crystal & space group & system & experiment & theory & result \\
\hline
Cd$_{2}$Si$_{2}$P$_{3}$Bi & No. 5 & - & - & evGW0@r2SCAN & computed lowest direct bandgap 1.104 eV \\
BiSbOS$_{2}$ & No. 129 & - & - & HISS+SOC & computed lowest direct bandgap 0.471 eV \\
AgAlSe$_{2}$ (silver aluminum diselenide) & No. 166 & - & AgAlSe2 (chalcopyrite, I-42d): band gap = 2.55 eV & HISS & computed lowest direct bandgap 2.661 eV \\
BaS$_{2}$ (barium disulfide) & No. 71 & - & - & HSE06 & computed lowest direct bandgap 2.541 eV \\
AuBiS$_{2}$ & No. 166 & under biaxial strain of -1.5% in the (0001) plane & - & GW (G₀W₀@HSE06) & computed lowest direct bandgap 2.431 eV \\
YCuSe$_{2}$ & No. 166 & - & - & DD-RSH-CAM & computed lowest direct bandgap 4.092 eV \\
LiAgHgSiSe$_{3}$Te & No. 1 & - & - & optB86b-vdW & computed lowest direct bandgap 0.522 eV \\
ScNiAs & F-43m & -0.5% biaxial strain in the (001) plane & - & LDA & computed lowest direct bandgap 1.383 eV \\
ordered Mg$_{0.25}$Zn$_{0.75}$S$_{0.75}$Se$_{0.25}$ & No. 38 & under biaxial strain of -3% in the (001) plane & - & PBEsol0 & computed lowest direct bandgap 3.655 eV \\
ordered Hg$_{0.25}$Zn$_{0.75}$Se$_{0.5}$Te$_{0.5}$ & No. 160 & uniaxially strained by -1% along [1$\bar{1}$00] & - & HSE06 & computed lowest direct bandgap 0.431 eV; ΔE vs. the undeformed cell 0.527 meV/atom; σ$_{uniaxial}$ (tensile > 0) -0.617 GPa \\
BiCuSeO & No. 129 & at 6 GPa & - & HSE06 & computed lowest direct bandgap 1.742 eV \\
HP1-silicon(IV) sulfide & No. 14 & uniaxially strained by +1.6% along [010] & - & N12-SX & computed lowest direct bandgap 4.615 eV \\